DFT results

crystal	space group	system	functional	remark	result
amorphous Ga2O3	-	O atom (bonded to 2 Ga; to 4 Ga without the defect; 1.98 Å from the defect) at an O vacancy (charge +2; the missing O was bonded to 4 Ga; nearest metals Ga at 1.9 Å, Ga at 2.1 Å, Ga at 2.4 Å, Ga at 2.6 Å and Ga at 3.1 Å)	LAK on r2SCAN geometries	such values missed their lab check; a learned potential made the glass	¹⁷O quadrupolar coupling constant C_Q 4.67 MHz
gaseous TaOBr2	-	name: dibromooxotantalum	r2SCAN-D4//ωB97X-D3(BJ)	not checked against measurements	IP_vert 8.93 eV; adiabatic ionization energy 8.44 eV; VEA 1.67 eV; adiabatic electron affinity EA_ad 1.83 eV; anion vertical electron detachment energy (VEDE) 1.92 eV
ruthenium	Fm-3m	cleavage along the (111) plane, interlayer spacing 2.19 Å at the cleavage plane	PBEsol on rescaled r2SCAN geometries	not checked against measurements	relaxed work of separation W_sep in the 1×1 surface cell (both surfaces combined) 5.54 J/m²; sum of the unrelaxed surface energies of the two cleavage faces (γ1 + γ2) 5.75 J/m²; maximum traction under rigid separation (estimated at the r2SCAN peak-traction opening) 41.4 GPa
surface reaction SiHN(CH3)2_ads → N(CH3)2_ads + SiH_ads over Mo(321)	-	-	harmonic transition-state theory on optB88-vdW//rev-vdW-DF2	the same calculation in rev-vdW-DF2 missed its lab check on barriers; further bonds break past the saddle	log₁₀ of the forward rate constant kf (s⁻¹) at 200 °C 10.8; log₁₀ of the forward rate constant kf (s⁻¹) at 300 °C 11.2; log₁₀ of the forward rate constant kf (s⁻¹) at 400 °C 11.5; log10 of the reverse rate coefficient in s⁻¹ per surface site at 300 °C, for unit coverages of the reacting species 3.7
amorphous Si3N4 with 4.3 NH2 and 4.3 NH per nm²	-	dichlorobis(cyclopentadienyl)hafnium adsorbed on a full inhibitor layer of acetic acid (bound by AcOH + NH2* → C2H3O2* + NH3; 4.3 per nm²), 1.16 nm² cell	HSE06-D3(BJ)//r2SCAN+rVV10	not checked against measurements; one patch of a glass that a learned potential made; the slab has a lower form	molecular adsorption energy (negative if bound) -0.96 eV
amorphous InGaZnO4	-	O atom (bonded to 1 Ga and 2 Zn at 1.81 to 1.97 Å), defect-free, quenched sample 8	HSE06 on r2SCAN geometries	such values missed their lab check; a learned potential made the glass	¹⁷O quadrupolar coupling constant C_Q 6.46 MHz
α-quartz silica	P3221	S atom occupying an O lattice site, total spin moment of 0 μB in the +2 charge state and 1 μB in the +1 charge state	r2SCAN	it has rearranged away from the named sites; the same atoms are lower as another defect; one vibration describes it poorly; one charge would lose its carrier to a band; such values missed their lab check	effective phonon energy at charge +2, +2/+1 configuration coordinate 34 meV; Huang-Rhys parameter for charge state +1, from the relaxed geometry of charge state +2 190; effective phonon energy at charge +1, +2/+1 configuration coordinate 17 meV; free-to-bound emission linewidth at 0 K (electron capture in charge state +2) 0.78 eV
HZO	P-1	W at an interstitial site, atomically ordered alloy	DD-RSH-CAM	a lower state may be missing; spin-orbit coupling matters here, and is left out; less sure for a partly filled d or f shell; this method missed its lab check	(+/2+) CTL above the VBM 4.52 eV; (+/2+) CTL below the CBM 1.99 eV; (0/+) CTL above the VBM 5.07 eV; (0/+) CTL below the CBM 1.44 eV
[Ni(NH3)3(H2O)3]²⁺ dissolved in water	-	octahedral, spin multiplicity 3	B3LYP-D4/C-PCM with no outer waters	-	highest harmonic vibrational frequency 3830 cm-1
substitutional Cl on the O site in amorphous In-Ga-O (In:Ga = 1:5)	-	in place of an O atom that was bonded to four Ga atoms at 1.89, 1.93, 2.06 and 2.28 Å	DD-PBE0	a learned potential made the glass; not checked against measurements; one site in one model; includes a lasting rearrangement of the glass; a lower form of another sort isn't counted	(−/+) CTL below the CBM -0.21 eV
gas-phase dissociative electron attachment e⁻ + Se(vinyl)2 → Se(vinyl) + C2H3⁻	-	-	CCSD(T)//ωB97X-D3(BJ)	not checked against measurements	thermochemical onset at 0 K 2.36 eV
zinc-blende AlN co-doped with 2.08% Zn on the cation sublattice and 2.08% O on the anion sublattice	-	stress-free, Al47ZnN47O SQS supercell, one configuration	r2SCAN	not checked against measurements	total energy difference with respect to the wurtzite phase 46.8 meV per formula unit
second transition state in the aqueous cleavage of the Si-B bond of Si(OH)3-BH3⁻ (a cluster model of boron-doped silicon) by water	-	3 further explicit waters, in pure water, direct path with no adduct; at this point: 2 H transfers	ωB97M-V/SMD//B3LYP-D4	-	Wiberg bond order between the central Si and the leaving B 0.34; IAO charge on the central Si atom 1.85 e; IAO charge on the leaving B -0.38 e
lithium niobate	R3c	LiNbO3-type, uniaxial compression along [10-10], other stress components relaxed	r2SCAN	-	d(Li–O) of the most stretched bond at compressive strain εc = 0% 2.049 Å; d(Li–O) of the most stretched bond at compressive strain εc = 0.8% 2.050 Å; d(Li–O) of the most stretched bond at compressive strain εc = 2% 2.052 Å; d(Li–O) of the most stretched bond at compressive strain εc = 4% 2.054 Å; d(Li–O) of the most stretched bond at compressive strain εc = 6% 2.051 Å; d(Li–O) of the most stretched bond at compressive strain εc = 8% 2.049 Å
cubic Y2O3	Ia-3	B on O's site	HSE06	the host's gap may be too narrow	(−/0) CTL above the VBM 4.40 eV; (−/0) CTL below the CBM 1.25 eV
amorphous mixed oxide of indium, gallium and zinc in the atomic proportions 1:3:2	-	O atom (bonded to 2 Ga and 1 Zn; 3.03 Å from the defect) at an O vacancy (charge 0; the missing O was bonded to 1 In, 1 Ga and 2 Zn; nearest metals Ga at 1.4 Å, Zn at 1.4 Å, In at 2.5 Å, Zn at 2.7 Å and Zn at 3.4 Å)	HSE06 on r2SCAN geometries	such values missed their lab check; a learned potential made the glass	¹⁷O quadrupolar coupling constant C_Q 4.72 MHz